Simulation summary

Task: estimate the r2SCAN result for Cs2Mo3O9(TeO3) (space group #173).
Answer: ferroelectric switching barrier (upper bound) 87.0 meV per atom, polar well depth ΔE per atom (upper bound) 87.0 meV per atom and upper bound on the theoretical polarization switching field 23.9 MV/cm

Task: estimate the r²SCAN+U+rVV10 result for NH4VO(PO4)·H2O (space group #4).
Answer: ferroelectric switching barrier (upper bound) 54.1 meV per atom

Q: What does r2SCAN give for Tl3PO4 (thallium(I) phosphate) (space group #173)?
A: The ferroelectric switching barrier (upper bound) is 40.6 meV per atom, the polar well depth ΔE per atom (upper bound) is 40.6 meV per atom and the energy difference ΔE (non-polar reference minus polar structure) is 40.6 meV per atom.

Task: estimate the r2SCAN result for β-lithium phosphate.
Answer: ferroelectric switching barrier (upper bound) 111 meV per atom, polar well depth ΔE per atom (upper bound) 111 meV per atom and energy difference ΔE (non-polar reference minus polar structure) 111 meV per atom